{"compound": "the gas-phase dissociative electron attachment e⁻ + SnH2(thf) → SnH(thf)⁻ (as loosely held pieces) + H", "system": "thf: tetrahydrofuran", "method": "PBE0-D3(BJ)//ωB97X-D3(BJ)", "remark": "not checked against measurements", "Eth (thermochemical, 0 K) [eV]": 1.69}